{"formula": "barium metaantimonate", "sg": "P-31m", "case": "calculated at 300 K", "xc": "DFT-r2SCAN", "lattice thermal conductivity within one 100 nm grain (a) [W/(m K)]": 7.8, "lattice thermal conductivity within one 100 nm grain (b) [W/(m K)]": 7.8, "lattice thermal conductivity within one 100 nm grain (c) [W/(m K)]": 2.6}
{"formula": "calcium manganese diphosphate", "sg": "P-1", "case": "calculated at 600 K", "xc": "r²SCAN+U", "lattice thermal conductivity within one 100 nm grain (a) [W/(m K)]": 1.3, "lattice thermal conductivity within one 100 nm grain (b) [W/(m K)]": 1.6, "lattice thermal conductivity within one 100 nm grain (c) [W/(m K)]": 1.5}
{"formula": "mercury hydroxyfluoride", "sg": "P2₁2₁2₁", "case": "calculated at 300 K", "xc": "DFT-r2SCAN", "lattice thermal conductivity within one 100 nm grain (a) [W/(m K)]": 1.5, "lattice thermal conductivity within one 100 nm grain (b) [W/(m K)]": 0.86, "lattice thermal conductivity within one 100 nm grain (c) [W/(m K)]": 3.5}
{"formula": "Cu2PdO4", "sg": "P-1", "case": "at 600 K", "xc": "DFT-r2SCAN", "lattice thermal conductivity within one 100 nm grain (a) [W/(m K)]": 6.0, "lattice thermal conductivity within one 100 nm grain (b) [W/(m K)]": 4.4, "lattice thermal conductivity within one 100 nm grain (c) [W/(m K)]": 4.8}